Computed values

## Bi4PdRh (101) in P4/mmm, 7.7 Å thick
DFT (LDA) results
electronic DOS in a window of about ±0.2 eV centered on the Fermi energy: 0.542 states/eV per atom

## TiAl in R-3m
r2SCAN+D3(BJ)-ATM results
electronic DOS in a window of about ±0.2 eV centered on the Fermi energy: 1.047 states/eV per atom
mean Fermi velocity ⟨v_F⟩: 3.250 10⁵ m/s

## Zr3O, (10-10) film, about 8 Å thick, with S for the outermost O
DFT-PBEsol results
electronic DOS in a window of about ±0.2 eV centered on the Fermi energy: 0.726 states/eV per atom

## AgLaSb2 (100) in P4/nmm, 6.6 Å thick
DFT-PBEsol results
remark: doubtful
electronic DOS in a window of about ±0.2 eV centered on the Fermi energy: 0.593 states/eV per atom